Computed values

## antipolar orthorhombic Pbca HfO2 with a gadolinium cation fraction of 6.25% and a compensating oxygen-vacancy concentration of 1.56% of O sites, -1% biaxial strain relative to the polar phase's (111) plane, lowest-energy orientation for this phase, one Hf30Gd2O63 SQS cell
r2SCAN+rVV10 results
mean Bader charge of Gd: 2.21 e
mean Bader charge of Hf: 2.72 e
mean Bader charge of O: -1.37 e